Calculated properties

Crystal  Space group  Case  Functional  Result
C18H4Cl4As4S4  P-1  at p = 1 GPa  rVV10  V/N 15.0 Å3/atom
Fe6TeSSe  Cm  -  GGA-PBEsol  N(E) within ~0.2 eV of EF 1.035 states/eV per atom; spin polarization around the Fermi energy -20.43 %; largest local spin magnetic moment μ_spin 2.068 Bohr magnetons
C5H4Br2OS2  C2/c  -  r2SCAN+D3(BJ)  conduction-band effective mass 2.14 m_0
AuBe5-type Ni5U  -  (001)-plane biaxial strain: +1%  GAM  theoretical band-gap energy 0.00 eV
MgCdGe  F-43m  +0.75% uniaxial strain along [111]  GGA-PBEsol  V/N 21.8 Å3/atom
RbAuF6  R-3  -  HSE  V/N 17.0 Å3/atom
Al3Ga3P4Sb2  P3m1  -  GGA-PBEsol  theoretical band-gap energy 0.00 eV
ordered HfPtS1.5Se2.5  P3m1  -  HSE06+D3  lattice parameter a 3.659 angstrom; unit-cell edge length c 23.37 angstrom; crystallographic density Dx 7.590 g/cm³; average distance from each atom to its closest neighbor 2.516 angstrom; shortest center-to-vertex distance in the S coordination polyhedron 2.413 angstrom; maximum first-shell bond length around sulfur 2.529 angstrom
ordered Mo0.5W0.5O3  P4mm  (001)-plane biaxial strain: -3%  GGA-PBEsol  V/N 13.7 Å3/atom
Au2MgZn  P4/mmm  -  GAM  V/N 17.7 Å3/atom
Ru3PdCo12  P-6m2  -  TASK  N(E) within ~0.4 eV of EF 0.865 states/eV per atom; spin polarization around the Fermi energy -45.09 %; largest local spin magnetic moment μ_spin 1.932 Bohr magnetons
NbSnPtS6  R3  -  rVV10  theoretical band-gap energy 0.00 eV
CuCo6  C2/m  -  EAM (force field)  compression modulus 170 GPa
germanium (Ge)  P43212  -  r2SCANh  theoretical minimum vertical band gap 1.120 eV
WMoS2Se2  R3m  -  r2SCAN+D3(BJ)  crystallographic density Dx 7.278 g/cm³; average distance from each atom to its closest neighbor 2.447 angstrom; lattice parameter a 3.236 angstrom; unit-cell edge length c 37.88 angstrom; average nearest-neighbor distance at the 6-coordinate W site 2.469 angstrom
TaW2ZrSi4  C2/m  -  MVS  N(E) within ~0.2 eV of EF 0.523 states/eV per atom
Ni4PdPtCo2  Pmm2  -  EAM (force field)  polycrystalline shear modulus in the Voigt-Reuss-Hill approximation 62.42 GPa; isotropic Young's modulus in the Voigt–Reuss–Hill (VRH) scheme 168.5 GPa; VRH Poisson's ratio 0.350; vL (polycrystal) 4.857 km/s; transverse sound velocity vt of the polycrystalline aggregate 2.334 km/s; Debye temperature derived from elastic moduli 342.7 K
NbTiHfCo6Si6  Fmm2  -  r²SCAN  N(E) within ~0.4 eV of EF 0.495 states/eV per atom
HfCdTlKS4  I222  -  HSE  V/N 26.2 Å3/atom
YWO4  Cmmm  -  SevenNet-l3i5 (machine-learned potential)  V/N 13.6 Å3/atom
TiNb4  I4/m  at 3 GPa  r²SCAN  V/N 17.5 Å3/atom
ordered SnSe0.5Te0.5  -  2D sheet, +2% in-plane biaxial strain  HSE  E_vac − E_VBM 4.76 eV
Sn2Pd2Y  I4/mmm  -  HSE12  N(E) within ~0.2 eV of EF 0.365 states/eV per atom
Y8Te3  C2/m  +2% biaxial strain in the (100) plane  r²SCAN  maximum first-shell bond length around yttrium 4.189 angstrom; strain perpendicular to the (100) plane -1.355 %